I2La2P (P-3m1, #164), 2D sheet, 1L | PET-MAD-S 1.6 (machine-learned potential) (remark: doubtful: it includes the strain energy of another functional's geometry) | formation energy per atom -1.92 eV atom⁻¹